Computed values

Zr at the hcp Ru Σ13 (314̄0)[0001] symmetric tilt boundary, Ru substitutional site, 0.9 Å off the boundary plane, 1 solute/0.83 nm²
functional: r2SCAN meta-GGA
remark: this method missed its lab check
segregation energy from a substitutional site in bulk Ru (negative if bound): -1.07 eV

zirconium at the coincidence-lattice interface of ruthenium (0001) with the nitrogen-terminated (111) face of TiN, one solute atom per 1.01 nm², with TiN strained 0.3% and 0.3% to fit a 16:13 surface-cell match at 13.9° rotation
functional: DFT (PBEsol)
remark: not checked against measurements; an idealized interface, with no sites tried inside the TiN
segregation energy from a substitutional site in bulk Ru (negative if bound) (most stable site): -2.87 eV

F dopant at the coincidence-matched Ru(0001)–Ti(0001) heterointerface, site: most stable interstitial, area per solute: 1.01 nm², matched surface cells: 16:13, rotation: 13.9°, Ti strain: 2.2% and 2.2%
functional: r2SCAN meta-GGA
remark: not checked against measurements; an idealized interface, with no sites tried inside the Ti; a lower structure may exist; a lower, rearranged form isn't counted
segregation energy from a substitutional site in bulk Ru (negative if bound): -5.47 eV

Ti at the coincidence interface of Ru(0001) with β-Si3N4(0001), substituting for Ru 1.1 Å from the interface plane, one solute atom per 1.58 nm², matched at 25:3 surface cells, rotated by 30°, Si3N4 strained by 2.6% and 2.6%
functional: r2SCAN meta-GGA
remark: not checked against measurements; an idealized interface, with no sites tried inside the Si3N4
segregation energy from a substitutional site in bulk Ru (negative if bound): -0.41 eV

Sn at the coincidence-site-lattice interface Ru(0001)/bcc Ta(110), one solute atom per 0.76 nm², with Ta strained 0.2% and -1.8% to fit a 6:5 surface-cell match at 19.5° rotation
functional: DFT (PBEsol)
remark: not checked against measurements; an idealized interface, with no sites tried inside the Ta
segregation energy from a substitutional site in bulk Ru (negative if bound) (most stable site): -0.46 eV